Calculated properties

We ran HISS on the (001) facet of HgP2 (P43212, No. 96) (slab thickness = 19.6 Å) (remark: doubtful: it includes the strain energy of another functional's geometry) and found that its surface energy is 0.4 J/m2.